DFT results

Within a search for surface states (r²SCAN+rVV10), ordered AuAlTe1.5Se0.5 in C2, no. 5 (remark: may differ on a face or cut of like energy; the crystal distorts in a learned potential) is found to have a computed reach of empty surface states into the gap of 0.00 eV, a computed reach of filled surface states into the gap of 0.00 eV and a computed part of the gap that surface states fill of 0.00 eV. Fe3Se4S2 in Pm, no. 6 was studied in r2SCAN meta-GGA, where its volume equals 15.5 Å³ per atom. Within r2SCAN meta-GGA, a (10-10)-oriented surface of InSiO3 in P-31m, no. 162 is found to have an ionization energy of 7.88 eV. RhMn2Te6 in P21/c, no. 14 was studied in r2SCAN meta-GGA, where its density equals 6.99 g/cm³, its energy above competing phases equals 59 meV/atom, its cohesive energy equals 3.21 eV/atom and its states at Fermi level equals 0.44 per eV per atom.